DFT results

Within GGA-PBEsol, a neutral P-on-As antisite (site 4 of 4) in Al10Sb5PAs4 (P1) (40-atom cell) is found to have an average outward movement of the atoms coordinating the defect site of -0.068 Å and a largest atomic shift in the host crystal of 0.072 Å. A neutral germanium vacancy in GeSi<sub>2</sub>N<sub>4</sub> (P2<sub>1</sub>/m) (28-atom cell) was studied in GGA-PBEsol, where its average outward movement of the atoms coordinating the defect site equals 0.074 Å and its largest atomic shift in the host crystal equals 0.137 Å. A neutral Mg vacancy in MgCd2O3 (P-3m1) (24-atom cell) was studied in GGA-PBE, where its average outward movement of the atoms coordinating the defect site equals 0.188 Å and its largest atomic shift in the host crystal equals 0.188 Å. Within GGA-PBEsol, a neutral Si-on-Sn antisite (next to 2 Si and 2 Sn) in Sn3Si5 (P1) (32-atom cell) is found to have an average outward movement of the atoms coordinating the defect site of -0.182 Å and a largest atomic shift in the host crystal of 0.192 Å. A neutral As vacancy in CaMg2As2 (P-3m1) (30-atom cell) was studied in r²SCAN, where its average outward movement of the atoms coordinating the defect site equals -0.020 Å and its largest atomic shift in the host crystal equals 0.158 Å. Neutral antisite sulfur on the selenium sublattice (site 2 of 3) in Nb<sub>2</sub>W<sub>2</sub>S<sub>5</sub>Se<sub>3</sub> (P3m1) (48-atom cell) was studied in PBE+D3(BJ), where its average outward movement of the atoms coordinating the defect site equals -0.035 Å and its largest atomic shift in the host crystal equals 0.035 Å. A neutral sulfur vacancy (site 2 of 3) in ordered MoS<sub>1.5</sub>Se<sub>0.5</sub> (P-6m2) (36-atom cell) was studied in rev-vdW-DF2, where its average outward movement of the atoms coordinating the defect site equals -0.001 Å and its largest atomic shift in the host crystal equals 0.083 Å. Within GGA-PBE, a neutral tellurium vacancy in zinc-blende ZnTe (32-atom cell) is found to have an average outward movement of the atoms coordinating the defect site of -0.084 Å and a largest atomic shift in the host crystal of 0.928 Å. Within GGA-PBE, a neutral molybdenum vacancy in NbMo (Cmmm) (32-atom cell) is found to have an average outward movement of the atoms coordinating the defect site of -0.023 Å and a largest atomic shift in the host crystal of 0.058 Å. Within GGA-PBE, a neutral Al-on-Sb antisite (site 5 of 7) in InGa4Al2Sb7 (P1) (28-atom cell) is found to have an average outward movement of the atoms coordinating the defect site of -0.121 Å and a largest atomic shift in the host crystal of 0.158 Å. Neutral antisite hafnium on the tantalum sublattice (site 2 of 2) in HfTa<sub>2</sub>NbC<sub>4</sub> (P2/m) (32-atom cell) was studied in GGA-PBEsol, where its average outward movement of the atoms coordinating the defect site equals 0.027 Å and its largest atomic shift in the host crystal equals 0.030 Å. Within GGA-PBE, a neutral indium vacancy (site 4 of 4) in ordered In<sub>0.8</sub>Ga<sub>0.2</sub>P (Cm) (30-atom cell) is found to have an average outward movement of the atoms coordinating the defect site of -0.223 Å and a largest atomic shift in the host crystal of 0.254 Å. A neutral gallium vacancy (site 4 of 5) in Ga<sub>5</sub>AlAs<sub>4</sub>Sb<sub>2</sub> (P1) (24-atom cell) was studied in r²SCAN, where its average outward movement of the atoms coordinating the defect site equals -0.080 Å and its largest atomic shift in the host crystal equals 0.111 Å. Within GGA-PBEsol, neutral antisite phosphorus on the arsenic sublattice (site 1 of 2) in ordered GaP<sub>0.5</sub>As<sub>0.5</sub> (R3m) (32-atom cell) is found to have an average outward movement of the atoms coordinating the defect site of -0.057 Å and a largest atomic shift in the host crystal of 0.064 Å. A neutral P-on-Si antisite (4-fold site) in Hf3Si3P8 (C2) (28-atom cell) was studied in r²SCAN, where its average outward movement of the atoms coordinating the defect site equals -0.071 Å and its largest atomic shift in the host crystal equals 0.105 Å. Within GGA-PBE, a neutral indium vacancy in Pd<sub>3</sub>AuInSn (P3m1) (36-atom cell) is found to have an average outward movement of the atoms coordinating the defect site of -0.048 Å and a largest atomic shift in the host crystal of 0.465 Å. Within r²SCAN, a neutral C vacancy (next to 2 Nb and 4 Ta) in TaNbCN (Pmm2) (32-atom cell) is found to have an average outward movement of the atoms coordinating the defect site of 0.045 Å and a largest atomic shift in the host crystal of 0.051 Å. Within r²SCAN, neutral antisite palladium on the platinum sublattice in PtPdSi (I-4m2) (24-atom cell) is found to have an average outward movement of the atoms coordinating the defect site of 0.019 Å and a largest atomic shift in the host crystal of 0.019 Å. Within r²SCAN, neutral antisite arsenic on the indium sublattice in In<sub>2</sub>AlPAs<sub>2</sub> (Cm) (30-atom cell) is found to have an average outward movement of the atoms coordinating the defect site of -0.009 Å and a largest atomic shift in the host crystal of 0.053 Å. Within r²SCAN, neutral antisite niobium on the tungsten sublattice (next to 4 Nb and 4 W) in NbW<sub>4</sub> (I4/mmm) (25-atom cell) is found to have an average outward movement of the atoms coordinating the defect site of 0.013 Å and a largest atomic shift in the host crystal of 0.014 Å. Within r²SCAN, a neutral Hg-on-S antisite in Hg3STe2 (P3m1) (24-atom cell) is found to have an average outward movement of the atoms coordinating the defect site of 0.253 Å and a largest atomic shift in the host crystal of 0.600 Å. Within r²SCAN+D3(BJ), a neutral tellurium vacancy in Mo<sub>2</sub>S<sub>2</sub>SeTe (P3m1) (24-atom cell) is found to have an average outward movement of the atoms coordinating the defect site of -0.058 Å and a largest atomic shift in the host crystal of 0.084 Å. Within r²SCAN, a neutral nitrogen vacancy (site 3 of 6) in Ga<sub>2</sub>AlN<sub>3</sub> (Cm) (36-atom cell) is found to have an average outward movement of the atoms coordinating the defect site of -0.068 Å and a largest atomic shift in the host crystal of 0.102 Å. A neutral S vacancy in galena (PbS) (Fm-3m) (32-atom cell) was studied in GGA-PBE, where its average outward movement of the atoms coordinating the defect site equals 0.019 Å and its largest atomic shift in the host crystal equals 0.019 Å. A neutral chlorine vacancy (4-fold site) in KSn<sub>2</sub>Cl<sub>5</sub> (Fmmm) (32-atom cell) was studied in GGA-PBE (remark: doubtful: the cell's symmetry or starting geometry may have kept it from a lower structure), where its average outward movement of the atoms coordinating the defect site equals 0.176 Å and its largest atomic shift in the host crystal equals 0.805 Å. Within GGA-PBEsol, a neutral Al vacancy in BaLaAlO4 (I4mm) (35-atom cell) is found to have an average outward movement of the atoms coordinating the defect site of 0.200 Å and a largest atomic shift in the host crystal of 0.432 Å. Within GGA-PBE, a neutral Al vacancy in fluorite-type PtAl2 (Fm-3m) (48-atom cell) is found to have an average outward movement of the atoms coordinating the defect site of -0.009 Å and a largest atomic shift in the host crystal of 0.052 Å. Within GGA-PBEsol, a neutral Cu vacancy in PtCuAl4 (I422) (24-atom cell) is found to have an average outward movement of the atoms coordinating the defect site of -0.028 Å and a largest atomic shift in the host crystal of 0.091 Å. Within r²SCAN, a neutral N-on-C antisite in TiHfCN (R3m) (28-atom cell) is found to have an average outward movement of the atoms coordinating the defect site of 0.017 Å and a largest atomic shift in the host crystal of 0.031 Å. A neutral germanium vacancy (next to 2 Ge, 1 Mo, 3 Si and 4 W) in W<sub>2</sub>Mo<sub>2</sub>Ge<sub>3</sub>Si<sub>5</sub> (Pm) (24-atom cell) was studied in GGA-PBEsol, where its average outward movement of the atoms coordinating the defect site equals -0.056 Å and its largest atomic shift in the host crystal equals 0.199 Å. Within GGA-PBE, a neutral cadmium vacancy (next to 1 Se and 3 Te) in ordered CdSe<sub>0.5</sub>Te<sub>0.5</sub> (R3m) (32-atom cell) is found to have an average outward movement of the atoms coordinating the defect site of -0.244 Å and a largest atomic shift in the host crystal of 0.257 Å. Within GGA-PBEsol, a neutral nickel vacancy in fluorite-type NiSi<sub>2</sub> (24-atom cell) is found to have an average outward movement of the atoms coordinating the defect site of -0.086 Å and a largest atomic shift in the host crystal of 0.119 Å.